Simulation summary

| compound | space group | system | method | remark | result |
|---|---|---|---|---|---|
| rutile GeO2 | P42/mnm | interstitial Cl | DD-RSH-CAM | a lower state may be missing; the host's gap may be too wide; this method missed its lab check | E(-1/+1) - E<sub>VBM</sub> 4.43 eV; E<sub>CBM</sub> - E(-1/+1) 0.80 eV |
| β-Si3N4 | P63/m | Fe on Si's site, charge -1, spin 5/2, about Cs symmetry, nucleus: Si with 4 N at 1.69 to 1.75 Å, 3.11 Å from the atom with the most spin, mean of 2 alike | PBEsol on HSE06 geometries | the isotropic part lacks core polarization | Si-29 contact hyperfine constant -3.09 MHz; b(²⁹Si) (A∥ = a + 2b) -0.51 MHz |